Computed values

formula & symmetry & method & average first-shell bond length around the Mo site [Å] \\
\hline
MoNbAl$_{4}$ & P2, #3 & GGA-PBE & 2.825 \\